## trigonal ZrSnS2Se2 (space group #156)
HSE06@PBE results
theoretical band gap: 0.87 eV

## tetragonal PbTiO3 (space group P4mm), +2% biaxial strain in the (110) plane
PBE0 results
theoretical smallest direct gap: 4.632 eV